DFT results

CCSD(T)//ωB97X-D3(BJ) run on electron-impact dissociative attachment of CH2FCH2 gas forming C2H4 and F⁻, parent molecule: 2-fluoroethyl radical (remark: not checked against measurements) finished: reaction threshold energy from thermochemistry at 0 K = -1.41 eV